baddeleyite-type HfO2, point defect Mo_Hf, charge -3, spin 1/2, about C1 symmetry, nucleus: O with 3 Hf at 2.09 to 2.19 Å and 1 Mo at 2.17 Å, 2.17 Å from the atom with the most spin by PBEsol on HSE06 geometries (remark: this charge is never the stable one) → ¹⁷O A_iso 2.84 MHz, uniaxial hyperfine constant b of the oxygen-17 nucleus (A∥ = a + 2b) -3.66 MHz, ¹⁷O C_Q -1.59 MHz, N↑ − N↓ in the atom's Voronoi cell 0.040 electrons
alpha-quartz SiO2 (P3221), C on Si's site next to interstitial Cu, charge 0, spin 1/2, about C2 symmetry, nucleus: O with 1 C at 1.28 Å and 1 Si at 1.67 Å, 2.82 Å from the atom with the most spin, mean of 2 alike by PBEsol on HSE06 geometries → ¹⁷O A_iso -15.7 MHz, uniaxial hyperfine constant b of the oxygen-17 nucleus (A∥ = a + 2b) -7.46 MHz, N↑ − N↓ in the atom's Voronoi cell 0.031 electrons